First-principles data

formula; symmetry; theory; formation energy [eV per atom]
tungsten molybdenum nitride W32Mo2N35; Cmmm, no. 65; r2SCAN meta-GGA; -0.46